First-principles data

Calculations on Ni on Mg's site in Mg2C (Fm-3m) with r2SCAN with HSE06 band edges (remark: further charges may be stable) yield a N_unpaired (q = +3) of 1, a N_unpaired (q = +2) of 0.00, a N_unpaired (q = 0) of 2 and a N_unpaired (q = -1) of 1.
Calculations on the point defect V_Zn in stannite-type Cu2ZnGeSe4 with r2SCAN with HSE06 band edges (remark: further charges may be stable) yield a N_unpaired (q = 0) of 0.00, a N_unpaired (q = -1) of 1 and a N_unpaired (q = -2) of 0.00.
Calculations on Zn vacancy in Cu2ZnSnS4 (I-4) with r2SCAN with HSE06 band edges (remark: further charges may be stable) yield a N_unpaired (q = 0) of 0.00, a N_unpaired (q = -1) of 1 and a N_unpaired (q = -2) of 0.00.
With r2SCAN+rVV10 with HSE06 band edges, we obtain for the point defect Al_Sb in antimonselite (Sb2Se3) (crystallographic site 4c, frac. coords. [0.25, 0.25, 0.44]) (remark: further charges may be stable; The perfect crystal gains by a distortion that a defect or a carrier set off in another calculation, so it is probably unstable at 0 K, and these numbers are for the undistorted form) a N_unpaired (q = 0) of 0.00, a N_unpaired (q = -1) of 1 and a N_unpaired (q = -2) of 0.00.
With r2SCAN with HSE06 band edges, we obtain for the point defect Sr_Sc in Sr6Sc2Al4O15 (C2, No. 5) a N_unpaired (q = +1) of 0.00, a N_unpaired (q = 0) of 1 and a N_unpaired (q = -1) of 0.00.
Calculations on the point defect N_O in Ga2Si2O7 (P21/c, No. 14) (Wyck. 4e, frac. coords [0.1, 0.21, 0.31]) with r2SCAN with HSE06 band edges (remark: further charges may be stable) yield a N_unpaired (q = 0) of 1 and a N_unpaired (q = -1) of 0.00.
With r2SCAN+rVV10 with HSE06 band edges, we obtain for Si vacancy in BiSiTe3 (R-3) (remark: further charges may be stable) a N_unpaired (q = +1) of 1, a N_unpaired (q = 0) of 0.00, a N_unpaired (q = -2) of 0.00, a N_unpaired (q = -3) of 1 and a N_unpaired (q = -4) of 0.00.
Calculations on the point defect V_As in BeAs2 (C2/c, No. 15) (Wyck. 4e, frac. coords [0, 0.07, 0.25]) with r2SCAN with HSE06 band edges (remark: further charges may be stable) yield a N_unpaired (q = +1) of 0.00 and a N_unpaired (q = 0) of 1.